1. Cd3Al2Te6 in R3: r²SCAN+D4 conduction-band effective mass 0.17 m_e
2. NiO₂F₂ in P1̄: r²SCAN+rVV10 (remark: doubtful) conduction-band effective mass 2.93 m_e
3. In₂AlP₂As in P3m1: LDA conduction-band effective mass 0.06 m_e
4. InAlO₃ in R3̄: GGA-PBEsol conduction-band effective mass 0.27 m_e